Computed values

Compound  Case  Theory  Remark  Result
180° domain wall of (010) orientation in ZrO2 in its polar orthorhombic Pca2_1 structure  with the tetragonal pattern kept and the polar layers in register, strained across the polar axis by -1.5% along a and 0% along b  DFT (PBEsol)  not checked against measurements  difference in polarization between the two sides of the wall, O staying in its cation tetrahedron 113.1 μC cm⁻²
the 180° domain wall on (110) in tetragonal BaTiO3  at -0.5% biaxial strain across the polar axis  r2SCAN+rVV10  not checked against measurements  difference in polarization between the domains on either side of the wall 75.1 μC cm⁻²; expansion normal to the domain wall 1 pm; largest Bloch-like polar displacement in the wall 0.05 Å
180° (10-10) domain wall in the R3c phase of LiTaO3  the X wall, at +3% biaxial strain across the polar axis  r2SCAN+rVV10  not checked against measurements  difference in polarization between the domains on either side of the wall 109.7 μC cm⁻²; expansion normal to the domain wall 0 pm; largest Bloch-like polar displacement in the wall 0.000 Å
the 180° domain wall on (110) in polar orthorhombic (Pca21) Zr0.75Hf0.25O2  a twin that exchanges a and b, by the operation (b,-a,-c), cations ordered with one Hf in each 12-atom cell  DFT (PBEsol)  not checked against measurements  difference in polarization between the two sides of the wall, O staying in its cation tetrahedron 108.9 μC cm⁻²